According to AMSET (on HSE06's bands), SiTe in Cmc21 has an electron mobility in the photodiode of 246.5 cm² V⁻¹ s⁻¹ and a μh (photodiode) of 64.1 cm² V⁻¹ s⁻¹. According to r2SCAN, Zr₃Se₄ in Cmmm has a formation energy from the elements of -1.5 eV atom⁻¹. According to r2SCAN, YIn₇ in Fm-3m has a magnetic moment of 0.0 μB per atom. At the a photodiode's simulation (drift-diffusion, with HSE06's gap and carriers and r2SCAN+rVV10's spectrum) level, 2H-WTe2 in P63/mmc shows a photodiode 3 dB bandwidth of 26.38 GHz, a bandwidth-efficiency product of 26.37 GHz, a J_sat of 1981.0 A/cm² and a QE (λ = 850 nm) of 100 %. At the r2SCAN level, a (110)-oriented surface of Hg₄In₃ in P-1 shows a surface energy σ of 0.3 J/m². According to r2SCAN, the (100) surface of LiMg3Ga3 in Cmcm has a surface energy σ of 0.8 J/m². At the r2SCAN level, Tm₃Ru in Pnma shows a ρ(300 K) of 110 micro-ohm cm. At the HSE06 level, SnGe2O6 in C2/c shows a Δn at 193 nm (HSE06 bands) of 0.101 and a refractive index n at 193 nm from the HSE06 band structure of 1.95. According to Boltzmann equation in r2SCAN, delafossite CuInO2 in R-3m has a proportion of κL due to wave-like phonon tunnelling at room temperature (Boltzmann equation, r2SCAN) of 0.37 %, a κph anisotropy (most conductive over least conductive direction) at room temperature in r2SCAN of 1.41, a smallest principal value of the lattice thermal conductivity tensor at room temperature calculated with the r²SCAN functional of 26.49 W m-1 K-1, a mode-averaged phonon linewidth normalized by frequency at room temperature with the r2SCAN meta-GGA of 1.1 % and an average lattice thermal conductivity at room temperature from the Boltzmann transport equation with r2SCAN of 30.10 W m-1 K-1. At the HSE06 level, AgMg₂InS₄ in Cm shows a theoretical lowest direct bandgap of 1.74 eV, a theoretical band gap with SOC of 1.72 eV, a D_calc of 3.50 g/cm^3 and an energy relative to competing phases of 32 meV/atom. At the HSE06 level, CdO (cadmium monoxide) in P6₃/mmc shows a magnetic moment of 0.0 μB per atom. According to r2SCAN, a (11-20)-oriented surface of LaSnBO₅ in P3₁ (remark: may be polar) has a surface energy σ of 1.0 J/m². According to r2SCAN, Be5Te3Se2 in C2 has a theoretical Kane parameter Ep for the transition across the lowest direct bandgap of 0.02 eV. According to r2SCAN+rVV10, Y2MoRu3 in R-3m has a D_calc of 8.87 g/cm^3, an energy relative to competing phases of -22 meV/atom, a cohesive energy of 6.07 eV atom⁻¹ and a Fermi-level density of states of 0.66 per eV per atom. According to r2SCAN, CdMnSn₂O₆ in R3 has a theoretical electronic band gap of 0.5 eV. According to HSE06, Cu₃In₃SiSe₈ in P-4 has a formation energy from the elements of -0.6 eV atom⁻¹.